ωB97M-V//r2SCAN+rVV10 run on F-terminated m-ZrO2(-111) (18.0 F nm⁻²), reaction Zr(OCH3)3* + F* → Zr vacancy + ZrF(OCH3)3(g) at a top Zr atom (originally bonded to 6 F; already out on the surface, 6.4 Å from its lattice site), in a rebuilt form of the surface, 1.33 nm² cell (remark: not checked against measurements; includes a rearrangement of the surface; the surface has many rebuilt forms, and lower ones may exist; the surface is metastable, as it has a lower form) finished: desorption energy of the etch product = 3.67 eV